Calculated properties

Crystal & Symmetry & Method & Volume [Å³/atom] \\
\hline
Cu2In2Se3S & C2 & r2SCAN & 23.7 \\